First-principles data

Calculations on a sheet of SnBiSbS4 with hybrid DFT (HSE06) (remark: doubtful) yield an EA of 5.09 eV.
Calculations on HfZrTi2Mo8 in P3m1 with DFT (PBE) yield an atomic volume of 17.6 Å³ per atom.
With WC, we obtain for MnVSi2 in P21 a net magnetic moment μ of 0.17 Bohr magnetons per atom.
Calculations on Cu2InAlS4 in I-4 (biaxially strained by +2% in the (001) plane) with DFT (PBE) yield an out-of-plane strain ε⊥ for the (001) orientation of -2.499 %.